First-principles data

1. 4H-SiC (P63mc), As on Si's site next to S on C's site, 4H polytype, charge +1, on the Si site with 4 C at 1.89 to 1.90 Å and the C site with 4 Si at 1.88 to 1.90 Å, atom: S with 3 Si at 2.14 Å and 1 As at 2.67 Å, part of the defect: PBEsol ΔSCF on r2SCAN geometries (remark: such values missed their lab check, which had only other elements) S 2p core-level binding energy shift relative to substitutional S on the C site in charge state +2 -1.15 eV